Calculated properties

| Formula | System | Functional | Remark | Result |
|---|---|---|---|---|
| AlN | Hf–H defect pair (Hf(Al)–H(i)), charge 0, atom: N with 3 Al at 1.86 to 1.92 Å and 1 Hf at 2.04 Å, 2.0 Å from the defect | r2SCAN | - | Bader charge of N (ground state) -2.18 e; change in the Bader charge of N (from the perfect crystal) 0.22 e |
| hydroxyl-terminated monoclinic HfO2 (-111) (terminal OH: 2.3 nm⁻², bridging OH: 2.3 nm⁻², H2O: 2.3 nm⁻²) | N atom (in C12H33HfN4; bonded to 2 C and Hf, and to Hf of the surface) of reacted Hf(NEtMe)4 (turned into C12H33HfN4 (with H from the slab, on Hf and O)), coverage 0.76 per nm² | r²SCAN on r²SCAN+rVV10 geometries | other products may be lower | Bader charge of N (ground state) -1.26 e; Bader charge of N (with the core hole, counting its charge) -1.19 e; adsorbate's gain of Bader electrons with the core hole (which overstates the charge transfer) 0.18 |